Calculated properties

r2SCAN+rVV10 gives LaYCu2Sb4 (P4mm) (+2.4% biaxial strain in the (110) plane) a volume per atom of 24.5 Å³ per atom.